First-principles data

bare ruthenium (0001) substrate, band of the antisymmetric N-C stretch of CH3 bonded to N (mixed with the rock of CH3 bonded to N; one mode per cell) at the reacting site before the step NMe2* → MeN=CH2* + H* (earlier: NMe2 is adsorbed alone), lateral cell size 1.0 nm²
functional: rev-vdW-DF2
remark: such values missed their lab check in r2SCAN+rVV10
harmonic vibrational frequency: 1105 1/cm

hydroxylated monoclinic HfO2(-111) surface (2.3 terminal OH/nm², 2.3 bridging OH/nm²), surface Hf atom (bonded to 6 O, and to O of the adsorbate; 1.5 Å below the adsorbate-free surface's top heavy atom; one of 2 alike) beside intact adsorbed Hf(OiPr)4, θ = 0.57 nm⁻²
functional: PBEsol ΔSCF on r2SCAN+rVV10 geometries
remark: its lab check passed, but had no case like this; less sure for a transition metal in a compound
ΔBE(Hf 4f7/2) vs. the substrate peak: 0.02 eV

Re (P63/mmc), interstitial C, under 1 bar each of CH4 and H2, if no compound forms
functional: RPBE on rescaled r2SCAN geometries
remark: the same calculation in r2SCAN missed its lab check on heats of solution; beyond the dilute limit, so only a formal value
log10 of the equilibrium concentration of dissolved C in atoms per host atom at 800 °C: -0.7

mono-H-terminated Si(100)-(2×1) (one H bonded to each dimer atom), etch step (*Si)2(*SiH)SiH + H2O(g) + NH3(g) → (*Si)2(*SiH)Si(OH) + H2(g) + NH3(g) (H2O replacing H, with NH3 as the proton's relay), lateral cell area of 1.18 nm²
functional: rev-vdW-DF2//r2SCAN+rVV10
remark: r2SCAN+rVV10 missed its lab check on barriers; the saddle may be that of another motion
ETS relative to the separated reactants: 0.05 eV

monoclinic (P21/c) ZrO2 with Tb on 18.8% of the cation sites and compensating vacancies on 4.69% of the O sites, stress-free, one quasi-random Zr26Tb6O61 cell
functional: LDA
remark: not checked against measurements
average ion-clamped dielectric constant ε∞: 5.05

amorphous In-Ga-Zn oxide (In:Ga:Zn = 5:1:6), Zn atom (bonded to 4 O; 3.81 Å from the defect) at interstitial H (charge -1; as a hydroxyl; nearest metals In at 2.7 Å, Zn at 2.7 Å, Ga at 2.8 Å, Zn at 2.8 Å and Zn at 3.3 Å)
functional: LAK on r2SCAN geometries
remark: such values missed their lab check; a learned potential made the glass; it may ionize in a larger cell; metals trap two of the electrons, and in HSE06 such forms are almost never as stable as charge +1
C_Q (e²qQ/h) of ⁶⁷Zn: 16.5 MHz

HfZrO4 (Pc), Y on Hf's site next to interstitial H, polar orthorhombic phase, Hf and Zr in alternate (001) planes, charge +1, spin 1/2, about C1 symmetry, nucleus: Zr with 7 O at 2.09 to 2.27 Å, 2.11 Å from the atom with the most spin
functional: HSE06
remark: the isotropic part is numerically unsure by about 3 MHz; the isotropic part lacks core polarization
⁹¹Zr principal hyperfine coupling constant of smallest magnitude: 10.3 MHz
⁹¹Zr hyperfine interaction tensor eigenvalue of second-largest magnitude: 10.5 MHz
largest-magnitude principal value of the ⁹¹Zr hyperfine tensor: 11.5 MHz

Cl-covered Ge(001)-2×1, reaction PH3(g) + Cl* → PH2* + HCl(g) (exchange with a surface group; the two bonds swap partners) at a surface Ge atom, 2.56 nm² cell
functional: rev-vdW-DF2//r2SCAN+rVV10
remark: not checked against measurements
activation energy with respect to the adsorbed reactant: 0.48 eV
TS energy vs. separated reactants: 0.36 eV
barrier for the back reaction of the adsorbed products: 0.28 eV
effective energy barrier including the desorption step (largest climb from any state to any later state): 0.48 eV

β-gallia, Ge_Ga–C_O pair, energetically preferred configuration in each charge state
functional: DD-r2SCAN
remark: the supercell may bias an open shell's anisotropy; not checked against measurements
lowest principal elastic dipole moment at charge 0 (positive sign: defect expands the lattice): 0.2 eV
second-largest principal component of the elastic dipole tensor for charge state 0 (positive if the defect expands the lattice): 4.6 eV
maximum eigenvalue of the elastic dipole tensor Pij for q = 0 (positive = expansive): 8.0 eV

the aqueous reaction Si(OH)3(OCH2CH3) + H3PO4 → CH3CH2OH + Si(OH)3(OP(O)(OH)2), undissociated molecules at 1 mol/L in pure water, no explicit solvent
functional: ωB97M-V/SMD//B3LYP-D4
remark: checked against only a few measurements
change in Gibbs energy on reaction at 25 °C: -2.0 kJ/mol
ΔrE (electronic): -9.5 kJ/mol

amorphous Al2O3 on amorphous InGaZnO4, O atom (bonded to 3 Ga at 1.88 to 1.98 Å; 2.3 Å from the defect's centre; 4.1 Å into the amorphous InGaZnO4 from the interface) at N on O's site with added H (charge +5; spin moment 1 μB; 3.7 Å into the amorphous InGaZnO4 from the interface) in a stack
functional: r2SCAN ΔSCF on HSE06 geometries
remark: atoms' shifts narrowly missed their lab check; one small model of the interface; the mean of any spin-split line; includes a wider rearrangement of the stack; an unsure alignment; atoms move off their sites
O 1s chemical shift from the average binding energy in the bulk-like region of the amorphous InGaZnO4 in the absence of the defect: 1.71 eV

β-ZrF4 (-111) surface, ligand transfer F* + AlCl(CH3)2 → CH3* + AlFCl(CH3), which hands CH3 to a top Zr atom (originally bonded to 6 F), lateral cell area of 1.80 nm²
functional: rev-vdW-DF2//r2SCAN+rVV10
remark: not checked against measurements
adsorption energy E_ads prior to reaction, with negative values for exothermic adsorption: -1.03 eV
net reaction energy including product desorption, relative to the separated reactants: 0.53 eV
reaction energy before product desorption, relative to the separated reactants: -0.90 eV
reaction energy of the product desorption step: 1.42 eV

fluorite cerium(IV) oxide, point defect Sc_Ce, total magnetic moment 3 μB for q = +2 and 2 μB for q = +1
functional: HISS
remark: the same atoms are lower as another defect; the carrier changes its orbital on the way; a real capture probably passes through an excited state; from an extrapolated curve; such barriers missed their lab check, and real ones can be far lower
electron capture barrier Eb (classical, CCD, initial charge state q = +2): 0.71 eV

interstitial Cl in amorphous In-Ga-Zn oxide (In:Ga:Zn = 4:1:1), Fermi level at the conduction band minimum, against ½Cl2
functional: HISS
remark: a learned potential made the glass; not checked against measurements
site-to-site variation (standard deviation) of ΔHf for the defect with charge -1: 0.47 eV

reaction SiF4* → SiF3* + F* on Si-terminated IrSi(011) (axes b < a < c) precovered with 15.3 Si per nm², simulation cell of 1.57 nm² in the surface plane
functional: rev-vdW-DF2
remark: this method missed its lab check on clean surfaces' barriers; the surface itself rearranges; the layer is metastable; DFT didn't follow the whole path
Ea from the adsorbed reactant: 0.68 eV
Ea,rev (from separately adsorbed products): 1.95 eV
transition-state energy referenced to the vapor-phase reactant: 0.44 eV

phosphosilicate glass with one P to eight Si (modelled as Si32P4O74), reaction P=O + HCl → P(Cl)-OH of one molecule with one P=O bond, at one 1.45 Å bond picked as typical, with the attacked P bonded to O at 1.45, O at 1.57, O at 1.57 and O at 1.58 Å, and the double bond's O to 1 P
functional: r2SCAN on r2SCAN+rVV10 geometries
remark: barely checked against measurements; the glass is a bond-switching model; probably about 0.2 eV too low, to judge by coupled cluster on molecules
ΔE‡ (relative to the separated gas molecule and glass): 1.34 eV
barrier to reaction from the molecule's energetically most favourable state beside the bond: 1.31 eV

reaction Ta((CH3)3CN)(HN(CH3)2)(N(CH3)2)(NH)* → Ta((CH3)3CN)(N(CH3)2)(NH)* + HN(CH3)2* on N-terminated ε-TaN(10-11)
functional: harmonic transition-state theory on optB88-vdW//rev-vdW-DF2
remark: the same calculation in rev-vdW-DF2 missed its lab check on barriers; only an estimate, as no saddle converged
base-10 logarithm of the forward reaction rate constant in s⁻¹ at 200 °C: 7.4
base-10 logarithm of the forward reaction rate constant in s⁻¹ at 300 °C: 8.6
base-10 logarithm of the forward reaction rate constant in s⁻¹ at 400 °C: 9.4
log10 of the reverse rate constant in s⁻¹ at 300 °C, per site at unit coverages: -3.3

amorphous GaZnO_x (Ga/Zn = 5/1), metal atom (of those within 4 Å) whose 1s level changes most at interstitial H (charge +1)
functional: LAK ΔSCF on r2SCAN geometries
remark: not checked against measurements; a learned potential made the glass; without the cell's charged background, about 0.2 eV higher per unit of positive charge; some sites include a lasting rearrangement of the glass
minimum Zn 2p core-level binding-energy shift over 11 Zn sites (relative to the Zn mean in the defect-free film): -0.57 eV
maximum ΔEB(Zn 2p) over 11 Zn-occupied sites, referenced to the mean for Zn in the defect-free film: 0.99 eV
ΔEB(Zn 2p) relative to the Zn average in the defect-free film (mean of the 3 sites coordinated to 3 O): 0.77 eV
ΔEB(Zn 2p) relative to the Zn average in the defect-free film (mean of the 5 sites coordinated to 4 O): 0.13 eV
ΔEB(Zn 2p) relative to the Zn average in the defect-free film (mean of the 3 sites coordinated to 5 O): -0.15 eV

interstitial Mn solute atom in hydrogenated amorphous silicon carbonitride SiCN:H (39% H), total charge 0, sample mean over the set of cells
functional: r2SCAN
remark: not checked against measurements; the glass is a bond-switching model; a lower path may be missing
migration energy barrier to a distance of 10 Å, referenced to the lowest site: 2.75 eV

aluminium nitride (P63mc), ordered B-for-Al substitution (1 per 8 Al sites), wurtzite phase, neutral Al7BN8 cell with P3m1 symmetry, sheared on the (10-10) plane in the [-12-10] direction, all other stresses relaxed to zero
functional: r2SCAN
remark: the structure may change to another form before the highest stress
d(B–N) of the most stretched bond at shear strain γ = 16.5%: 2.582 Å
d(B–N) of the most stretched bond at shear strain γ = 20%: 2.650 Å
d(B–N) of the most stretched bond at shear strain γ = 23.5%: 2.704 Å

H atom in an interstitial position near the boundary between orthorhombic Hf0.5Zr0.5O2(100) and amorphous Al2O3, 0.9 Å into the orthorhombic Hf0.5Zr0.5O2 from interface 2, bonded to 1 O at charge +1, bonded to 1 Al + 1 Hf + 1 Zr at charge -1
functional: HSE06
remark: one site in one model; a metastable level; the H stays a proton, with its electrons on the stack's own atoms; this method missed its lab check; includes rebonding
ε_vert(0 → +1) − E_VBM(orthorhombic Hf0.5Zr0.5O2): 3.60 eV
Franck-Condon shift in the final state of the 0 → +1 charge transition: 1.39 eV
configuration coordinate displacement ΔQ for the +1/0 transition: 4.8 amu^½ Å

H loss from SiHI* to give SiI* and H* on the Si-terminated (210) facet of HfSi (axis convention b < c < a)
functional: harmonic transition-state theory on rev-vdW-DF2
remark: this method missed its lab check on barriers
base-10 logarithm of the forward reaction rate constant in s⁻¹ at 200 °C: 8.4
base-10 logarithm of the forward reaction rate constant in s⁻¹ at 300 °C: 9.3
base-10 logarithm of the forward reaction rate constant in s⁻¹ at 400 °C: 9.9
log10 of the reverse rate constant in s⁻¹ at 300 °C, per site at unit coverages: 11.3

wet-etch step in which aqueous OH⁻ breaks the Ge-Se bond of the GeSe cluster model GeH2(OH)-SeGeH3, with 3 extra water molecules treated explicitly, 1 mol L⁻¹ etchant, direct pathway involving no adduct
functional: ωB97M-V/SMD//B3LYP-D4
remark: this method missed its lab check
effective activation Gibbs energy at 25 °C (maximum rise above the lowest preceding minimum, reactants included): 41.5 kJ/mol
log10(k_Eyring/s⁻¹) per bond at 25 °C with 1 mol/L etchant: 5.5
log_10 of the second-order transition-state theory rate constant per bond in M⁻¹ s⁻¹ (25 °C, dilute limit): 5.5

gas-phase insertion reaction of GeH2 with AlH(CH3)2 giving Al(GeH3)(CH3)2
functional: ωB97X-D3(BJ)
separation in the product of the aluminum and hydrogen atoms whose bond was cleaved: 3.36 Å
Mayer's bond order for the ruptured aluminum-hydrogen bond in the reaction product: 0.00
interatomic distance R(Al-Ge) of the newly created bond in the product: 2.47 Å
Mayer's bond order for the new aluminum-germanium bond in the reaction product: 0.91
interatomic distance R(Ge-H) of the newly created bond in the product: 1.55 Å
Mayer's bond order for the new germanium-hydrogen bond in the reaction product: 0.95